Computed values

- RbMn2AsS (I4mm): r2SCAN+rVV10 formation energy per atom -0.94 eV atom⁻¹
- hexagonal perovskite Cl$_3$NiRb: r2SCAN+U formation energy per atom -1.56 eV atom⁻¹
- Ni$_4$Si$_3$SrZn (Cmcm, No. 63): DFT-r2SCAN formation energy per atom -0.50 eV atom⁻¹
- OV$_4$Zn$_2$ (P4/mmm, No. 123), spin-paired calculation: DFT-r2SCAN formation energy per atom -0.52 eV atom⁻¹
- C$_3$N$_5$Na$_5$ (I4mm, No. 107): DFT-r2SCAN formation energy per atom -0.54 eV atom⁻¹
- TiNiCu (I4mm): DFT-PBE formation energy per atom -0.32 eV atom⁻¹
- CsF$_5$Zr (P4/mmm, No. 123): DFT-r2SCAN formation energy per atom -3.78 eV atom⁻¹
- AuLiS$_2$ (C2/m, No. 12): HSE06+D3 formation energy per atom -0.50 eV atom⁻¹
- LuN$_3$W (C2/c, No. 15): r2SCAN+rVV10 formation energy per atom -1.21 eV atom⁻¹
- BaMn$_2$O$_5$Sm (P4/nmm, No. 129): DFT-HSE06 formation energy per atom -2.62 eV atom⁻¹
- AgPSr (P6$_3$/mmc, No. 194): DFT-PBE formation energy per atom -0.78 eV atom⁻¹
- AgF$_6$GaTl$_2$ (C2/m, No. 12): DFT-r2SCAN formation energy per atom -2.23 eV atom⁻¹
- GaO$_4$Ta (I4$_1$/a, No. 88): DFT-r2SCAN formation energy per atom -2.66 eV atom⁻¹
- CuNi$_3$Sc$_2$Si$_4$ (P$\bar{4}$m2, No. 115): DFT-r2SCAN formation energy per atom -0.73 eV atom⁻¹
- CuGeSr (P6$_3$/mmc, No. 194): DFT-r2SCAN formation energy per atom -0.46 eV atom⁻¹
- Li$_2$O$_6$SiTe (R3, No. 146): r2SCAN+rVV10 formation energy per atom -2.10 eV atom⁻¹